First-principles data

Q: What does PET-MAD-S 1.6 (machine-learned potential) give for W2PtPd3 (space group Pmm2, #25)?
A: The bulk modulus is 241 GPa.